hexagonal Nb3AsTe3 in P63/m, structure optimized with r2SCAN / HSE06 + Boltzmann transport with a constant mean free path (remark: the same calculation in r2SCAN missed its lab check; so anisotropic that a polycrystal's value can lie far from the mean) / ordinary Hall coefficient for B ∥ a and ω_cτ ≪ 1 at 295 K (R_H < 0 for electrons) -13.9 ×10⁻¹⁰ m³/C / low-field ordinary Hall coefficient R_H at 295 K for B ∥ c -33.5 ×10⁻¹⁰ m³/C / direction-averaged ordinary low-field Hall coefficient R_H at 295 K (negative for electrons) -20.4 ×10⁻¹⁰ m³/C
cubic NiP3 in Im-3, structure optimized with r2SCAN / LAK + Boltzmann transport with a constant mean free path (remark: the same calculation in r2SCAN missed its lab check) / ordinary Hall coefficient R_0 in the weak-field limit at 295 K (negative for electron-like carriers) 3.13 ×10⁻¹⁰ m³/C
orthorhombic YNiSi3 in Cmmm, r2SCAN-relaxed structure, a < c < b / r²SCAN + Boltzmann transport with a constant mean free path (remark: this method missed its lab check; a component's sign depends on the scattering that is assumed; the bands' parts of the mean Hall coefficient nearly cancel, so unequal scattering could change even its sign; so anisotropic that a polycrystal's value can lie far from the mean) / ordinary Hall coefficient for B ∥ a and ω_cτ ≪ 1 at 295 K (R_H < 0 for electrons) -0.807 ×10⁻¹⁰ m³/C / low-field Hall coefficient R_0 for H ∥ b at T = 295 K 4.88 ×10⁻¹⁰ m³/C / low-field ordinary Hall coefficient R_H at 295 K for B ∥ c -4.02 ×10⁻¹⁰ m³/C / direction-averaged ordinary low-field Hall coefficient R_H at 295 K (negative for electrons) 0.018 ×10⁻¹⁰ m³/C
Zr2InC MAX phase in P63/mmc / r²SCAN + Boltzmann transport with electron-phonon scattering (remark: this method missed its lab check on Hall coefficients for a constant mean free path; so anisotropic that a polycrystal's value can lie far from the mean) / ordinary Hall coefficient for B ∥ a and ω_cτ ≪ 1 at 295 K (R_H < 0 for electrons) -0.075 ×10⁻¹⁰ m³/C / low-field ordinary Hall coefficient R_H at 295 K for B ∥ c 2.87 ×10⁻¹⁰ m³/C / direction-averaged ordinary low-field Hall coefficient R_H at 295 K (negative for electrons) 0.905 ×10⁻¹⁰ m³/C / μ_Hall (295 K, e-ph scattering only, from direction-averaged quantities) 6.0 cm²/Vs